According to HSE06 hybrid DFT, RbLuO2 (R-3m) has a computed energy gap of 5.02 eV.

At the r2SCAN meta-GGA level, Ca3P2 (Pnma) shows a volumetric mass density of 2.39 g/cm^3, an E_hull (compound itself excluded from the hull) of 28 meV/atom and an atomization energy per atom of 3.91 eV atom⁻¹. When Ca3P2 (phase not stated) is measured, the density is 2.5 g/cm³.

At the phonons alone in r2SCAN, at 300 K level, rock-salt ThAs shows an electron MFP at 300 K from r²SCAN of 7.3 nm.

According to r2SCAN meta-GGA, MoTc2Si (Fm-3m) has a r2SCAN square-wire resistivity ρ (w = 8 nm, T = 300 K) of 43.6 μΩ cm.

According to r2SCAN+rVV10, CaI3(SCN) (P-1) has a minimum optical phonon frequency at q = 0 of 18 1/cm and an ω_max(Γ) with LO–TO splitting of 2178 1/cm.

According to r2SCAN meta-GGA, Hf2CTe (P63/mmc) has a volumetric mass density of 11.74 g/cm^3, an atomization energy per atom of 6.59 eV atom⁻¹ and a DOS(EF) of 0.18 per eV per atom.

At the r2SCAN meta-GGA level, CsNaNi4As4 (P4/mmm) shows a transport spin polarization (negative if minority spins dominate) of 0.0 %, an ωp,min over all directions of 1.22 eV, a ħω_p (largest principal component) of 5.14 eV, a ρ0λ of 14.0 10⁻¹⁶ Ω m², a ρλ along the best axis of 9.6 10⁻¹⁶ Ω m² and a resistivity–mean free path product along the least favorable axis of 155.0 10⁻¹⁶ Ω m².

According to r2SCAN, static, by perturbation theory, LuHCl2 (R3m) has a static Kurtz–Perry effective NLO coefficient dKP of 0.39 pm/V and a maximum co-polarised NLO coefficient d in the static limit of 0.56 pm/V.